MnCo2Tl3 (P4/mmm)
functional: vdW-DF-cx
magnetic moment per atom: 0.78 μB per atom

C15 NpIr2
functional: PBEsol+SOC
magnetic moment per atom: 0.88 μB per atom

MoNi7 (Fm-3m)
functional: DFT (r2SCAN)
magnetic moment per atom: 0.26 μB per atom

BaAg2CuF8 (I-4), at p = 15 GPa
functional: hybrid DFT (HSE06)
magnetic moment per atom: 0.08 μB per atom

YMnFeSi2 (F222), I-4m2 order
functional: DFT (r2SCAN)
magnetic moment per atom: 0.58 μB per atom

Fe3CuSi4 (R3)
functional: DFT-PBEsol
magnetic moment per atom: 0.12 μB per atom

WMn4Al (F-43m)
functional: PBEsol+SOC
remark: doubtful
magnetic moment per atom: 0.21 μB per atom

CaRuNi3O8 (R-3m)
functional: DFT-PBEsol
magnetic moment per atom: 0.12 μB per atom

Tl2MnF5 (P4/mmm)
functional: SOGGA11
magnetic moment per atom: 0.50 μB per atom

NpCu4Al8 (I4/mmm), (001) biaxial strain, ε = +3%
functional: DFT (r2SCAN)
magnetic moment per atom: 0.33 μB per atom

ScMn2B6 (Immm)
functional: BLYP
magnetic moment per atom: 0.14 μB per atom

RuNi12Ga3 (P4/mmm)
functional: DFT-PBEsol
magnetic moment per atom: 0.05 μB per atom

AlB2-type chromium diboride, (0001) biaxial strain, ε = +3%
functional: DFT-PBEsol
magnetic moment per atom: 0.09 μB per atom

MnFePtCo (Imm2), -2.4% [100] uniaxial strain
functional: hybrid DFT (HSE06)
remark: doubtful: it relaxed to a cell whose proportions differ from the given one's by over 8%
magnetic moment per atom: 0.00 μB per atom

Fe3MnPtNi7 (Pmmm)
functional: hybrid DFT (HSE06)
magnetic moment per atom: 1.71 μB per atom

SrNi2O3 (Cmmm)
functional: DFT-PBEsol
remark: doubtful
magnetic moment per atom: 0.13 μB per atom

Gd2SbO2 (I4/mmm)
functional: DFT-PBEsol
magnetic moment per atom: 2.79 μB per atom

Cs2FeBrF6 (I4/mmm), spins alternating (101) planes
functional: hybrid DFT (HSE06)
magnetic moment per atom: 0.00 μB per atom

RuCo6Ag3 (P3m1), +2.4% [1-100] uniaxial strain
functional: DFT (r2SCAN)
magnetic moment per atom: 1.08 μB per atom

1T-VSe2 (P-3m1), at 1.5 GPa
functional: DFT (LDA)
magnetic moment per atom: 0.10 μB per atom

Hf4TiV (Amm2)
functional: DFT (r2SCAN)
magnetic moment per atom: 0.50 μB per atom

PrLuSe3 (Cmcm)
functional: hybrid DFT (HSE06)
magnetic moment per atom: 0.40 μB per atom

MoRuCo (P63/mmc), in the TaRuCo lattice
functional: r2SCAN-L
magnetic moment per atom: 0.00 μB per atom

Pt4Ni5 (I4/mmm), +1.6% biaxial strain in the (001) plane, other dimensions held
functional: BEEF-vdW
magnetic moment per atom: 0.55 μB per atom

MgFeCl6 (R-3), spins antiparallel between neighbouring (10-10) planes
functional: DFT-PBEsol
magnetic moment per atom: 0.00 μB per atom

Mn4Rh4CoIr3Si4 (P-43m)
functional: DFT (LDA)
magnetic moment per atom: 1.16 μB per atom

Pu2Rh2In (P4/mbm)
functional: hybrid DFT (HSE06)
magnetic moment per atom: 2.03 μB per atom

K2PbMnV2O8 (P-3m1)
functional: hybrid DFT (HSE06)
magnetic moment per atom: 0.36 μB per atom

CuP2VS6 (P2/c)
functional: BEEF-vdW
remark: not the ground state
magnetic moment per atom: 0.20 μB per atom

DyNiSb (F-43m)
functional: DFT (r2SCAN)
magnetic moment per atom: 1.66 μB per atom

Fe6GaGe (P4/mmm)
functional: rSCAN
magnetic moment per atom: 1.85 μB per atom

Nb2MnAu9 (P4/mmm)
functional: hybrid DFT (HSE06)
magnetic moment per atom: 0.85 μB per atom